Calculated properties

formula & symmetry & theory & ⟨d_NN⟩ (Pd site, 12-fold coordination) [Å] \\
\hline
monoclinic In4PdSb & #12 & DFT-PBEsol & 3.240 \\
monoclinic Al4PdIr & #12 & DFT-r2SCAN & 2.746 \\
monoclinic Ni10PdMn & #12 & DFT-r2SCAN & 2.535 \\